Within r2SCAN, BeCd2Te3 (Cmc2_1) (on the lattice of BeHg2Te3) is found to have an onset of the high-absorption region (α ≥ 10/μm) of 2.909 eV, an optical reflectance for 589 nm light of 26.72 %, a n at 589 nm of 3.139, an optical constant k at λ = 589 nm of 0.050, a n at 193 nm of 1.554 and an optical constant k at λ = 193 nm of 2.349.
Within HSE06, Cl6Fr2GaK (Fm-3m) is found to have an onset of the high-absorption region (α ≥ 10/μm) of 5.840 eV, an optical reflectance for 589 nm light of 6.601 %, a n at 589 nm of 1.692, an optical constant k at λ = 589 nm of 0.000, a n at 193 nm of 1.783 and an optical constant k at λ = 193 nm of 0.070.
Within HSEsol, WTeO6 (P3) is found to have an onset of the high-absorption region (α ≥ 10/μm) of 3.986 eV, an optical reflectance for 589 nm light of 16.52 %, a n at 589 nm of 2.370, an optical constant k at λ = 589 nm of 0.000, a n at 193 nm of 1.606 and an optical constant k at λ = 193 nm of 1.264.
4H-S2Sn (+2% uniaxial strain along [11-20]) was studied in HSE06+D3, where its onset of the high-absorption region (α ≥ 10/μm) equals 3.623 eV, its optical reflectance for 589 nm light equals 20.53 %, its n at 589 nm equals 2.657, its optical constant k at λ = 589 nm equals 0.000, its n at 193 nm equals 2.828 and its optical constant k at λ = 193 nm equals 1.994. In experiments on unstrained S2Sn (P-3m1), the refractive index is 2.16 (at 589 nm, least principal value).
ScBiO4 (Cmmm) (+1% biaxial strain in the (010) plane) was studied in MN12-SX, where its onset of the high-absorption region (α ≥ 10/μm) equals 3.284 eV, its optical reflectance for 589 nm light equals 15.39 %, its n at 589 nm equals 2.291, its optical constant k at λ = 589 nm equals 0.002, its n at 193 nm equals 2.179 and its optical constant k at λ = 193 nm equals 0.548.
Within r2SCAN, GeO6TaY (P312) (-1% biaxial strain in the (0001) plane) is found to have an onset of the high-absorption region (α ≥ 10/μm) of 4.804 eV, an optical reflectance for 589 nm light of 12.48 %, a n at 589 nm of 2.092, an optical constant k at λ = 589 nm of 0.000, a n at 193 nm of 2.067 and an optical constant k at λ = 193 nm of 0.752.
Within HSE06, AlBCu2S4 (Fmm2) is found to have an onset of the high-absorption region (α ≥ 10/μm) of 4.211 eV, an optical reflectance for 589 nm light of 18.44 %, a n at 589 nm of 2.505, an optical constant k at λ = 589 nm of 0.000, a n at 193 nm of 2.913 and an optical constant k at λ = 193 nm of 1.204.
KNbO3 (Pm-3m) was studied in AK13, where its onset of the high-absorption region (α ≥ 10/μm) equals 2.740 eV, its optical reflectance for 589 nm light equals 20.16 %, its n at 589 nm equals 2.630, its optical constant k at λ = 589 nm equals 0.000, its n at 193 nm equals 1.532 and its optical constant k at λ = 193 nm equals 0.748. As measured, KNbO3 (Amm2) has a refractive index of 2.33 (at 633 nm).
Within PBEsol, MgO6WZn2 (P2_1/c) is found to have an onset of the high-absorption region (α ≥ 10/μm) of 2.979 eV, an optical reflectance for 589 nm light of 21.77 %, a n at 589 nm of 2.749, an optical constant k at λ = 589 nm of 0.000, a n at 193 nm of 1.796 and an optical constant k at λ = 193 nm of 0.658.
Within r2SCAN, AgBaHfLiS4 (P-42c) is found to have an onset of the high-absorption region (α ≥ 10/μm) of 3.019 eV, an optical reflectance for 589 nm light of 19.51 %, a n at 589 nm of 2.582, an optical constant k at λ = 589 nm of 0.006, a n at 193 nm of 2.011 and an optical constant k at λ = 193 nm of 1.551.
Within HSE06+D3(BJ), Al2GeMgO6 (P-3m1) is found to have an onset of the high-absorption region (α ≥ 10/μm) of 6.349 eV, an optical reflectance for 589 nm light of 7.038 %, a n at 589 nm of 1.722, an optical constant k at λ = 589 nm of 0.016, a n at 193 nm of 1.990 and an optical constant k at λ = 193 nm of 0.185.
Ba2CuInO3S (P4/nmm) (+1.5% shear strain between [110] and [001]) was studied in r2SCAN, where its onset of the high-absorption region (α ≥ 10/μm) equals 2.945 eV, its optical reflectance for 589 nm light equals 17.53 %, its n at 589 nm equals 2.429, its optical constant k at λ = 589 nm equals 0.149, its n at 193 nm equals 2.555 and its optical constant k at λ = 193 nm equals 1.018.